First-principles data

TiTa (Cmmm) | PBEsol | total DOS at the Fermi energy: 1.735 states/eV per atom | mean carrier speed at the Fermi energy: 3.692 10⁵ m/s | energy relative to the P3m1 phase: -100.8 meV per atom
lonsdaleite-type Sn | PBEsol | total DOS at the Fermi energy: 0.035 states/eV per atom